| Crystal | Symmetry | Case | Method | Vacuum work function [eV] | lab value |
|---|---|---|---|---|---|
| WRuN | P4/nmm | (100) surface, 4.2 Å film | PBE+rVV10L | 4.73 | - |
| In | R-3m | (10-11) face, 11.5 Å thin film | DFT (PBE) | 3.74 | In (tetragonal, I4/mmm): work function = 4.12 eV |
| 1T-TiSe2 | - | ultrathin sheet, 1L nanosheet | DFT (PBE) | 5.32 | - |
| TiPdSi2 | P21/m | (100) surface, 9.7 Å film | DFT (PBEsol) | 4.60 | - |